DFT results

| compound | symmetry | system | method | result |
|---|---|---|---|---|
| RhCu₇ | P2/m | - | r²SCAN | density of states within about 0.2 eV of the Fermi level 0.475 states/eV per atom |
| C₂₂Cl₁₄ | C2/m | - | rVV10 | lowest optical phonon at the zone centre (negative if imaginary) -38.76 cm⁻¹ |
| scandium(III) telluride | Fddd | - | PET-OMAD-S (machine-learned potential) | energy of formation -1.2 eV/atom |
| Y₄IrSe₃ | Cmmm | - | SevenNet-0 (machine-learned potential) | volume 25 Å³/atom |
| Sc2CoAs | Amm2 | -1.2% biaxial strain in the (010) plane | r²SCAN | density of states within about 0.2 eV of the Fermi level 0.740 states/eV per atom; mean Fermi velocity 2.172 10⁵ m/s; energy relative to the unstrained cell 3.151 meV/atom; mean in-plane stress, positive in tension -2.204 GPa |
| Ru₂N | I4₁/amd | - | PET-OMat-S (machine-learned potential) | volume 11 Å³/atom |
| Rh₃ReAs₄ | Pm | under biaxial strain of +1% in the (001) plane | PET-OMAD-S (machine-learned potential) | volume 16 Å³/atom |
| Cd₂LuPt | Cmcm | - | GAM | density of states within about 0.2 eV of the Fermi level 0.452 states/eV per atom |